Compound  System  Method  Remark  Electron barrier [eV]  Hole barrier [eV]
interface between a-Ta₀.₆La₀.₄O₂.₁ and Si₃Ge  -  r2SCAN with hybrid band edges  a learned potential made the glass; this method failed its lab check  1.637  3.313
P4/mmm TiAl(001) on an Ia3̄ Lu₂O₃(100) substrate  -  r2SCAN+rVV10 with HSE06 band edges  this method failed a lab check: a barrier's change between two metals on one substrate  2.15  3.56
PtSi(110)/Si₀.₅Ge₀.₅(111) interface with C substituted for Ge or Si  at a coverage of 1.25 × 10¹⁴ atoms cm⁻²  r2SCAN  another sort of site lies lower; the Fermi level reaches a band edge; an idealized interface; this method failed its lab check  0.66  -0.07
monolayer arsenene/1T-TaSe₂  -  r2SCAN+rVV10 with HSE06 band edges  this method failed a lab check: a barrier's change between two contacts, against spectra  1.252  0.852
Pm3̄m TiRe(100) on an I4/mmm La₂O₂Te(101) substrate  -  r2SCAN+rVV10 with HSE06 band edges  this method failed a lab check: a barrier's change between two metals on one substrate  1.03  1.59
V₃Si/Si(111) contact, with La segregated at the interface  -  r2SCAN with HSE06 band edges  this method failed its lab check  0.29  0.83
CuS₂/AlN(0001̄) contact  -  r2SCAN with HSE06 band edges  this method failed its lab check  3.44  2.17
Pnnm Ti2Se(010) on P21/c Ag2SiS3(10-1)  -  r2SCAN+rVV10 with HSE06 band edges  this method failed a lab check: a barrier's change between two metals on one substrate  0.70  1.81